Co2RuSi2 [I4/mmm, no. 139] / hybrid DFT (HSE06) / elastic constant C33 344.4 GPa / elastic constant C44 32.86 GPa / Poisson's ratio (Hill average) 0.404 / longitudinal speed of sound in a polycrystal 6.176 km/s / transverse speed of sound in a polycrystal 2.485 km/s / elastic Debye temperature 367.1 K